[PBEsol on r2SCAN+rVV10 geometries] (Be + F)-doped rutile TiO2 (16-f.u. cell, 1 Ti replaced with Be, 2 O replaced with F), lowest arrangement found, stress-free, space group P1, the ideal rutile cell's axes a ≤ b (remark: not checked against measurements; the rutile cell is partly reconstructed; the rutile cell can't hold a distortion that may lower it): average a-axis dynamical effective charge of titanium = 5.89 e, average Born effective charge of Ti along the b axis = 6.08 e, Born effective charge along c averaged over all Ti ions = 7.00 e, average a-axis dynamical effective charge of beryllium = 2.38 e, average Born effective charge of Be along the b axis = 1.78 e, Born effective charge along c averaged over all Be ions = 2.75 e